First-principles data

According to r²SCAN, β-Ga2O3 (C2/m) with Se on 4.17% of the Ga sites (1.6×10²¹ cm⁻³) (periodic array of neutral dopants, site beside 4 O, at the undoped r2SCAN lattice, site symmetry m, no spin-orbit coupling) (remark: not checked against measurements; another form is close in energy, and other methods may prefer it) has a total moment μ_tot per dopant of 1 μB, a local magnetic moment of Se of 0.44 μB and a moment carried by the atoms neighbouring selenium of 0.30 μB.
At the HSE06 ΔSCF on r2SCAN+rVV10 geometries level, a C atom (in a molecule with no bond to the surface; bonded to H, 2 C and Ru; C-C 1.41 to 1.42 Å, C-Ru 2.25 Å; one of 6 alike) of intact adsorbed (benzene)(1,3-cyclohexadiene)ruthenium on Al2O3 (amorphous, 7.2 surface OH per nm²) (θ = 0.90 nm⁻²) (remark: its lab check passed, but had no case like this; one small patch, and a learned potential made the glass; the surface is metastable, as it has a lower form) shows a C 1s binding energy (referenced to the vacuum level of the adsorbate-free surface, calibrated to one measured line) of 289.94 eV.
According to r²SCAN, a Zn atom (neighbours O at 1.94, 1.95, 1.96 and 2.07 Å; nearest metal Ga at 2.63 Å; 4.95 Å from the defect) at an O vacancy holding one H (charge 0; as H on metal; the missing O was bonded to 2 In and 1 Ga; nearest metals Ga at 2.0 Å, In at 2.3 Å, In at 2.9 Å, Ga at 3.0 Å and In at 3.5 Å) in a-InGaZnO4 (low density, 5.24 g/cc) (remark: a learned potential made the glass; it may ionize in a larger cell; this form is never the stable one in HSE06) has a l = 0 component of the spin population in the atom's PAW augmentation sphere of 0.006 electrons, a spin-up minus spin-down p occupancy of the atom's PAW sphere of 0.004 electrons and an on-site d spin population (PAW sphere) of 0.010 electrons.
According to r2SCAN on HSE06 geometries, a Ti(Zr)-Va(O) pair in baddeleyite (ZrO2) (charge -1, spin 1/2, on the O site with 3 Zr at a mean 2.09 Å, about C1 symmetry, nucleus: O with 3 Zr at 2.12 to 2.20 Å and 1 Ti at 2.40 Å, 2.4 Å from the atom with the most spin) has a ¹⁷O quadrupole coupling constant of -0.90 MHz and an integrated spin magnetization in the atom's Voronoi volume of 0.011 electrons.